Simulation summary

Calculations on the iodine–hafnium neutral-atom pair in isolation (lowest-lying state found, unrestricted orbitals) with scalar-relativistic r2SCAN yield a N↑ − N↓ at 1.1 Å separation of 1, a N↑ − N↓ at 1.2 Å separation of 1, a N↑ − N↓ at 1.3 Å separation of 1, a N↑ − N↓ at 1.4 Å separation of 3, a N↑ − N↓ at 1.5 Å separation of 3 and a N↑ − N↓ at 1.6 Å separation of 3.